Calculated properties

When the (100) surface plane of IrMg<sub>2</sub>Si<sub>2</sub> [P4/mbm, No. 127] (15.5 Å thick) is calculated with HSE, the mean density of states in a window of roughly ±0.2 eV centred on E<sub>F</sub> is 0.292 states/eV per atom. We ran GGA-PBEsol on the (11-20) surface plane of Au<sub>2</sub>KTe<sub>2</sub>Tl [P-3m1, No. 164] (4.7 Å thick) and found that its electron affinity χ is 3.57 eV. When a neutral Y interstitial (Y<sub>i</sub>) in Ca<sub>4</sub>ScTe<sub>8</sub>Y<sub>3</sub> [R-3m, No. 166] (simulation box of 32 atoms) is calculated with r2SCAN+SOC, the mean density of states in a window of roughly ±0.4 eV centred on E<sub>F</sub> is 0.537 states/eV per atom. When the (110) surface plane of GaLiO<sub>2</sub> [I-42d, No. 122] (4.7 Å thick) is calculated with HISS, the electron affinity χ is 2.55 eV. When Al on the Sb site (Al<sub>Sb</sub>) (site 2 of 2) in hexagonal GeSb<sub>4</sub>Te<sub>7</sub> [P-3m1, No. 164] (sublattice concentration 1/16) is calculated with rVV10, the computed largest E<sub>g</sub> near the Fermi energy is 0.310 eV and the computed ε(lowest unoccupied) − ε(highest occupied) is 0.310 eV. Experiment gives GeSb4Te7 (amorphous) an optical gap of 0.5 eV (film, optical transmission). We ran r²SCAN on C<sub>3</sub>Cr<sub>2</sub>Ti<sub>2</sub> [R-3m, No. 166] and found that its ΔH<sub>f</sub> is -0.23 eV per atom. When H on the O site (H<sub>O</sub>) in HgO [P3<sub>2</sub>21, No. 154] (H doping level: 16.7%) is calculated with rVV10, the computed ε(lowest unoccupied) − ε(highest occupied) is 0.000 eV. We ran HSE on the (110) surface of MgY5Sc4 [P4/mmm] (9.7 Å film) and found that its WF is 2.80 eV. We ran N12 on Al<sub>2</sub>La<sub>2</sub>Se [R-3m, No. 166] (remark: doubtful: it includes the strain energy of another functional's geometry) and found that its ΔH<sub>f</sub> is -1.10 eV per atom. When Si<sub>2</sub>Ta<sub>3</sub>V<sub>3</sub> [R32, No. 155] is calculated with PET-OMat-S (machine-learned potential), the transverse sound velocity v<sub>t</sub> of the polycrystalline aggregate is 2.822 km/s and the θ<sub>D</sub> from elastic constants is 380.9 K. We ran GGA-PBEsol on N on the O site (N<sub>O</sub>) in BiLa<sub>3</sub>O [R-3m, No. 166] (sublattice concentration 1/9) and found that its energy of substitution is 2.57 eV. We ran PBE0 on GaInSTe [P-6m2, No. 187] and found that its computed largest E<sub>g</sub> near the Fermi energy is 0.660 eV and its computed ε(lowest unoccupied) − ε(highest occupied) is 0.660 eV. When the (11-20) surface plane of O<sub>3</sub>PtSr [R-3, No. 148] (8.3 Å thick) is calculated with HSEsol+SOC, the computed band gap is 2.28 eV. We ran vdW-DF-cx on a neutral Au vacancy (V<sub>Au</sub>) in AuBiMg<sub>2</sub>Pd<sub>4</sub> [R-3m, No. 166] (32-atom supercell, elemental reference states) (remark: doubtful: it includes the strain energy of another functional's geometry) and found that its E<sub>form</sub> is 1.92 eV. We ran AM05 on BrCClN<sub>2</sub>Pb<sub>2</sub> [Cm, No. 8] (remark: doubtful: it includes the strain energy of another functional's geometry) and found that its ΔH<sub>f</sub> is -0.41 eV per atom. When the (11-20) surface plane of Ir<sub>3</sub>Sn<sub>2</sub>Ti<sub>2</sub> [R3m, No. 160] (8.8 Å thick) is calculated with HSE, the computed band gap is 0.00 eV. When Zr on the Pt site (Zr<sub>Pt</sub>) (site 2 of 2) in D022 Pt<sub>3</sub>V (sublattice concentration 1/27) is calculated with r²SCAN, the energy of substitution is -1.39 eV. When the (001) surface of orthorhombic YFeO3 [Pnma] (7.7 Å film) is calculated with HSE (remark: doubtful: the run may have ended in a false, metastable or unconverged electronic or spin state), the IP is 5.19 eV. When AlPd<sub>6</sub>Sn<sub>2</sub> [P-62m, No. 189] is calculated with HSE12s, the mean density of states in a window of roughly ±0.4 eV centred on E<sub>F</sub> is 0.256 states/eV per atom. We ran N12 on Au<sub>2</sub>ScY<sub>2</sub> [P4/mbm, No. 127] and found that its mean density of states in a window of roughly ±0.2 eV centred on E<sub>F</sub> is 1.551 states/eV per atom. When Pt substituting for Rh (next to 1 Au and 6 La) in La6Rh2CoAu [R3] (1 in 8) is calculated with r2SCAN+SOC (remark: doubtful: it includes the strain energy of another functional's geometry), the energy of substitution is -0.73 eV. We ran r²SCAN on the (001) surface plane of CuMo<sub>5</sub>Nb<sub>6</sub> [Immm, No. 71] (13.5 Å thick) and found that its mean density of states in a window of roughly ±0.2 eV centred on E<sub>F</sub> is 0.836 states/eV per atom. We ran SOGGA on the (010) surface plane of Pd<sub>6</sub>YZn<sub>5</sub> [Cmmm, No. 65] (18.5 Å thick) and found that its mean density of states in a window of roughly ±0.2 eV centred on E<sub>F</sub> is 0.424 states/eV per atom. When the (11-20) surface plane of Mo<sub>2</sub>NiRu<sub>3</sub> [P-6m2, No. 187] (8.2 Å thick) is calculated with HSE, the net magnetization is 0.28 μB per atom.